Simulation summary

When alpha-zirconium diantimonide is calculated with DFT (r2SCAN), the mean Bader charge (Zr) is 1.42 e and the mean Bader charge (Sb) is -0.71 e.
When VRu$_{3}$Ga$_{2}$ [P4/mmm] is calculated with DFT (r2SCAN), the mean Bader charge (V) is 1.22 e, the mean Bader charge (Ru) is -0.75 e and the mean Bader charge (Ga) is 0.51 e.
When Ba$_{5}$P$_{2}$OS [Cmc2$_{1}$] is calculated with r2SCAN+rVV10, the mean Bader charge (Ba) is 1.34 e, the mean Bader charge (P) is -1.91 e, the mean Bader charge (O) is -1.44 e and the mean Bader charge (S) is -1.45 e.
When monoclinic CePd₂Al₈ [C2/m] is calculated with DFT (r2SCAN), the mean Bader charge (Ce) is 1.26 e, the mean Bader charge (Pd) is -3.41 e and the mean Bader charge (Al) is 0.69 e.
We ran DFT (r2SCAN) on Sr$_{2}$Ga$_{7}$Sn [P$\bar{4}$m2] and found that its mean Bader charge (Sr) is 1.40 e, its mean Bader charge (Ga) is -0.36 e and its mean Bader charge (Sn) is -0.31 e.
When plumbic oxide [I4/m] is calculated with DFT (r2SCAN), the mean Bader charge (Pb) is 2.15 e and the mean Bader charge (O) is -1.07 e.
When C$_{18}$H$_{13}$AuFP [P$\bar{1}$] is calculated with r2SCAN+rVV10, the mean Bader charge (Au) is 0.01 e, the mean Bader charge (C) is -0.12 e, the mean Bader charge (P) is 1.96 e, the mean Bader charge (H) is 0.07 e and the mean Bader charge (F) is -0.70 e.
We ran r2SCAN+rVV10 on ZrGeTe$_{3}$Se [Cmc2$_{1}$] and found that its mean Bader charge (Zr) is 1.72 e, its mean Bader charge (Ge) is 0.43 e, its mean Bader charge (Te) is -0.47 e and its mean Bader charge (Se) is -0.72 e.
We ran DFT (r2SCAN) on Ca$_{7}$Ni$_{4}$Ge$_{13}$ [P4/m] and found that its mean Bader charge (Ca) is 1.35 e, its mean Bader charge (Ni) is -0.44 e and its mean Bader charge (Ge) is -0.59 e.
We ran r2SCAN+rVV10 on Rb$_{3}$Sc$_{3}$HfS$_{8}$ [R$\bar{3}$m] and found that its mean Bader charge (Rb) is 0.81 e, its mean Bader charge (Sc) is 1.89 e, its mean Bader charge (Hf) is 2.27 e and its mean Bader charge (S) is -1.30 e.
When TmZnAl [P6$_{3}$/mmc] is calculated with DFT (r2SCAN), the mean Bader charge (Tm) is 1.44 e, the mean Bader charge (Zn) is -1.55 e and the mean Bader charge (Al) is 0.11 e.
We ran DFT (r2SCAN) on Ti4Au2CN [P-3m1] and found that its mean Bader charge (Ti) is 1.57 e, its mean Bader charge (Au) is -1.17 e, its mean Bader charge (C) is -2.04 e and its mean Bader charge (N) is -1.92 e.